First-principles data

Calculations on trigonal CuGaNi2 (space group P-3m1) with r2SCAN yield a density of 9.14 g cm⁻³, a signed distance to the hull of all other phases (positive above) of 32 meV/atom, an E_coh per atom of 4.24 eV per atom and an electronic density of states at the Fermi level N(EF) of 0.46 per eV per atom.
With r2SCAN+rVV10, we obtain for orthorhombic Rh3SbTe2 (space group Cmcm) a density of 9.75 g cm⁻³, a signed distance to the hull of all other phases (positive above) of 41 meV/atom and an electronic density of states at the Fermi level N(EF) of 0.51 per eV per atom.
Calculations on trigonal La3O4 (space group P-3m1) with r2SCAN yield a density of 6.19 g cm⁻³, a signed distance to the hull of all other phases (positive above) of 22 meV/atom and an E_coh per atom of 6.79 eV per atom.
Calculations on rhombohedral Au2C2Nb2Ta (space group R-3m) with r2SCAN yield a density of 12.93 g cm⁻³, a signed distance to the hull of all other phases (positive above) of 19 meV/atom, an E_coh per atom of 6.60 eV per atom and an electronic density of states at the Fermi level N(EF) of 0.41 per eV per atom.
With r2SCAN, we obtain for Mg2PtO4 (space group P1) a density of 6.59 g cm⁻³, a signed distance to the hull of all other phases (positive above) of 34 meV/atom and an E_coh per atom of 4.89 eV per atom.
Calculations on orthorhombic HgOS (space group Ama2) with r2SCAN+rVV10 yield a density of 7.18 g cm⁻³, a signed distance to the hull of all other phases (positive above) of -39 meV/atom and an E_coh per atom of 2.99 eV per atom.
Calculations on monoclinic AgCaHg2O6SrY (space group P2_1/m) with r2SCAN+rVV10 yield a density of 6.75 g cm⁻³ and an E_coh per atom of 4.60 eV per atom.
Calculations on rhombohedral Ac2CoSi (space group R3m) with r2SCAN+rVV10 yield a density of 7.53 g cm⁻³, a signed distance to the hull of all other phases (positive above) of 74 meV/atom, an E_coh per atom of 4.71 eV per atom and an electronic density of states at the Fermi level N(EF) of 0.68 per eV per atom.
With r2SCAN, we obtain for triclinic Ge17Mg14N32 (space group P1) a density of 4.49 g cm⁻³, a signed distance to the hull of all other phases (positive above) of 30 meV/atom and an E_coh per atom of 4.48 eV per atom.
Calculations on tetragonal F2Mn (space group I4_1/amd) with r2SCAN+U yield a density of 3.48 g cm⁻³ and a signed distance to the hull of all other phases (positive above) of 38 meV/atom. In experiments on F2Mn (rutile, P42/mnm), the density is 3.922 g/cm³ (298 K, X-ray density).
With r2SCAN, we obtain for trigonal BeOsSi (space group P3_112) a density of 11.11 g cm⁻³, a signed distance to the hull of all other phases (positive above) of 11 meV/atom and an E_coh per atom of 6.03 eV per atom.
Calculations on tetragonal Ba2H2Nb7O8 (space group I4/mmm) with r2SCAN yield a density of 6.46 g cm⁻³, a signed distance to the hull of all other phases (positive above) of 136 meV/atom, an E_coh per atom of 6.08 eV per atom and an electronic density of states at the Fermi level N(EF) of 0.26 per eV per atom.
With r2SCAN+rVV10, we obtain for orthorhombic Ba3O7Pu2 (space group Cmc2_1) a density of 7.90 g cm⁻³, a signed distance to the hull of all other phases (positive above) of -3 meV/atom and an E_coh per atom of 6.13 eV per atom.
With r2SCAN, we obtain for YHgHf2N2 (space group P63/mmc) a density of 11.74 g cm⁻³, a signed distance to the hull of all other phases (positive above) of 103 meV/atom, an E_coh per atom of 5.85 eV per atom and an electronic density of states at the Fermi level N(EF) of 0.32 per eV per atom.
With r2SCAN+rVV10, we obtain for HgGaS2Cl (space group Pnnm) a density of 5.21 g cm⁻³, a signed distance to the hull of all other phases (positive above) of 20 meV/atom and an E_coh per atom of 2.97 eV per atom.
With r2SCAN, we obtain for trigonal C6FeMn2N6 (space group P-31m) a density of 2.68 g cm⁻³, a signed distance to the hull of all other phases (positive above) of 191 meV/atom and an E_coh per atom of 5.70 eV per atom.
With r2SCAN+rVV10, we obtain for rhombohedral SiTe3Y (space group R-3) a density of 5.01 g cm⁻³, a signed distance to the hull of all other phases (positive above) of 6 meV/atom and an E_coh per atom of 4.24 eV per atom.
With r2SCAN+rVV10, we obtain for monoclinic Cl8LiO4ScU2 (space group C2/m) a density of 4.11 g cm⁻³, a signed distance to the hull of all other phases (positive above) of 11 meV/atom and an E_coh per atom of 5.02 eV per atom.
Calculations on trigonal C5Sn2Zr6 (space group P-3m1) with r2SCAN yield a density of 6.90 g cm⁻³, an E_coh per atom of 6.94 eV per atom and an electronic density of states at the Fermi level N(EF) of 0.186 per eV per atom.
Calculations on rhombohedral CuO12Sc7 (space group R3) with r2SCAN yield a density of 4.15 g cm⁻³, a signed distance to the hull of all other phases (positive above) of 71 meV/atom and an E_coh per atom of 6.69 eV per atom.
With r2SCAN, we obtain for monoclinic As2S9Ti8 (space group C2/m) a density of 3.73 g cm⁻³, a signed distance to the hull of all other phases (positive above) of 60 meV/atom, an E_coh per atom of 5.13 eV per atom and an electronic density of states at the Fermi level N(EF) of 0.47 per eV per atom.
With r2SCAN, we obtain for hexagonal AlLa3NiO7 (space group P6_3) a density of 6.16 g cm⁻³, a signed distance to the hull of all other phases (positive above) of 28 meV/atom and an E_coh per atom of 6.54 eV per atom.
Calculations on CuHgZnBeAlTe5 (space group C2) with r2SCAN+rVV10 yield a density of 6.05 g cm⁻³, a signed distance to the hull of all other phases (positive above) of 10 meV/atom and an E_coh per atom of 3.03 eV per atom.
Calculations on hexagonal AlN3Y4 (space group P6_3/mmc) with r2SCAN+rVV10 yield a density of 5.08 g cm⁻³, a signed distance to the hull of all other phases (positive above) of 88 meV/atom, an E_coh per atom of 6.01 eV per atom and an electronic density of states at the Fermi level N(EF) of 0.25 per eV per atom.